DFT results

Formula  Case  Theory  ΔE$_{sub}$ [eV]
lime (CaO)  calcium-site bismuth, on 1 of 16 sublattice sites  PBEsol  6.34